Simulation summary

Calculations on LaPtGa2 (space group Cmcm) with DFT-r2SCAN yield a mean atomic volume of 20.6 Å³ per atom. Calculations on lithium strontium bromide (Li2SrBr4) (space group P-1, no. 2) with DFT-HSE06 yield a calculated smallest valence-to-conduction band separation at the same k-point of 5.76 eV. With DFT-r2SCAN, we obtain for the (213) surface plane of V3Re4Al intermetallic (space group I4/mmm, no. 139) a surface energy σ of 3.45 J m⁻². Calculations on FePt3Sb3As3Te2 (space group P21) with r2SCAN+rVV10 yield a mean atomic volume of 20.3 Å³ per atom. With DFT-r2SCAN, we obtain for MgAc2SiN4 (space group P2_1/m, no. 11) a net magnetization of 0.00 μB per atom. With DFT-HSE06, we obtain for lanthanum aluminum oxide (La2Al4O9) (space group Pbam, no. 55) a calculated band gap Eg of 5.30 eV. Calculations on CdCu2GeO4 (space group I-42m, no. 121) with DFT-PBEsol yield a formation energy from the elements of -0.94 eV per atom. Calculations on Mg3Se2S (space group P-3m1, no. 164) with the study of doping limits (r2SCAN+rVV10, against HSE06's band edges) yield a VBM-referenced Fermi energy at the hole-doping limit of -0.15 eV, an n-type doping limit below the CBM of -0.14 eV and a larger of the n-type and p-type doping limits of -0.14 eV. Calculations on silver arsenide (Ag3As) (space group Pmmn, no. 59) with DFT-r2SCAN yield a shear elastic modulus of 20 GPa and a modulus of elasticity of 55 GPa. With r2SCAN+rVV10, we obtain for barium yttrium tin phosphide (BaYSnP3) (space group Pnma, no. 62) a theoretical density of 4.48 g/cm^3 and an E_coh of 4.49 eV per atom. Calculations on Li2MgAl20 intermetallic (space group I4/mmm, no. 139) with r2SCAN, harmonic yield a r2SCAN wavenumber of the lowest Γ-point optical phonon (negative when imaginary) of 26 cm^-1, a frequency of the top phonon branch at Γ at the r2SCAN level, ignoring LO-TO splitting of 350 cm^-1, a softest cell-doubling zone-boundary phonon in r2SCAN (imaginary frequencies given as negative) of -98 cm^-1, a largest imaginary phonon frequency (r2SCAN, given as negative, 0 if none) of -98 cm^-1 and a maximum phonon frequency (r2SCAN) of 386 cm^-1. Calculations on SrCaSn intermetallic (space group Pnma, no. 62) with r2SCAN+rVV10 yield a shear elastic modulus of 22 GPa and a modulus of elasticity of 54 GPa. With DFT-r2SCAN, we obtain for Hf6Sc2Ba9O23F2 (space group I-4m2, no. 119) a mean atomic volume of 14.9 Å³ per atom. Calculations on scheelite-type HfGeO4(001) with DFT-r2SCAN yield an IP of 7.88 eV. With DFT-r2SCAN, we obtain for Y2ThNi2 intermetallic (space group C2/m, no. 12) a shear elastic modulus of 25 GPa and a modulus of elasticity of 68 GPa. Calculations on CaMgNi4 (space group F-43m) with DFT-r2SCAN yield a largest atomic magnetic moment of 0.39 Bohr magnetons, a magnetization of 0.19 T, an absolute value of the spin polarization at EF of 46 % and an E(lowest non-FM order) − E(FM) of 9 meV per magnetic atom.